Simulation summary

crystal  symmetry  system  method  remark  strain energy per atom [meV/atom]
tetragonal Fe₂CoNi  No. 123  -2.25% uniaxial deformation along [100]  rev-vdW-DF2  doubtful: it includes the strain energy of another functional's geometry  2.642